reaction HCOOH* → HCO* + OH* on Ru(0001) precovered with 2.9 tmm per nm², 1.02 nm² cell, tmm: trimethylenemethane by r2SCAN+rVV10//rev-vdW-DF2 (remark: the same calculation in rev-vdW-DF2 missed its lab check on clean surfaces' barriers) => activation energy from the adsorbed reactant 0.24 eV, transition-state destabilisation relative to the clean surface, both energies referenced to the gas (positive = less stable) 0.16 eV